Simulation summary

Ga2AlP3 (space group Cm), +2% biaxial strain in the (010) plane; GFN1-xTB (tight binding); strain energy: 7.696 meV/atom; mean in-plane stress σ∥ (positive = tensile): 2.736 GPa
AgZn5 (space group Cmmm); PET-OMat-S (machine-learned potential); average volume per atom: 15.4 Å^3/atom
rhombohedral ordered Sn₀.₁₂₅Si₀.₈₇₅C (space group R3m), -1% biaxial strain parallel to (0001); GFN1-xTB (tight binding); mh* (harmonic average over directions): 1.334 m₀
Ti2Ru2In (space group P4/mbm); r2SCAN; optical reflectance for 589 nm light: 56.49 %; imaginary refractive index (589 nm): 3.454; index of refraction n for 193 nm light: 0.974; imaginary refractive index (193 nm): 2.360
Ti2RuSi2 (space group P4/mbm), -2.4% uniaxial strain along [100]; revTPSS; density of states N(E) averaged over approximately EF ± 0.2 eV: 0.565 states/eV per atom
monoclinic Hf₂W₂C₃ (space group C2/m); r2SCAN; mean bond length between the W site and its 4 nearest neighbours: 2.128 angstrom
cubic PtNb (space group Pm-3m); r2SCAN; crystallographic density Dx: 14.15 g/cm³; average nearest-neighbor distance ⟨dNN⟩: 2.800 angstrom; unit-cell parameter a: 3.233 angstrom; smallest separation between any platinum atom and another atom: 2.800 angstrom
Pd2AuTl (space group P42/mmc); PBEsol; average volume per atom: 16.9 Å^3/atom
hexagonal SnNiAu (space group P-62m); TASK; density of states N(E) averaged over approximately EF ± 0.2 eV: 0.538 states/eV per atom
orthorhombic CdBa₃O₄ (space group Cmmm); HSE06 (remark: doubtful); mh* (harmonic average over directions): 0.805 m₀
tetragonal AmOCl (space group P4/nmm), +0.75% [110] uniaxial strain; PBEsol; largest single-site spin moment (m_max): 5.337 μB; strain energy: 0.153 meV/atom; uniaxial stress (tension positive): 0.743 GPa
tetragonal MnCo₂Fe₉ (space group P4/mmm); LDA; magnetization M: 2.22 μ_B/atom